Formula  Case  Functional  Remark  Zn 1s BE shift (initial state only) vs. mean Zn BE of the defect-free film [eV]  Zn 1s BE shift (initial state only, same atom, defective minus pristine) [eV]
InGaZnO4 (amorphous)  Zn atom (bonded to 5 O; 3.53 Å from the defect) at an O vacancy holding one H (charge -1; as H on metal; the missing O was bonded to 3 In and 1 Ga; nearest metals Ga at 1.5 Å, Zn at 1.9 Å, Ga at 2.2 Å, Zn at 3.2 Å and Ga at 3.3 Å)  r²SCAN  not checked against measurements; a learned potential made the glass; metals trap two of the electrons, and in HSE06 such forms are almost never as stable as charge +1; without the cell's charged background, about 0.2 eV higher per unit of positive charge; with the core hole its sign may differ  -0.06  0.02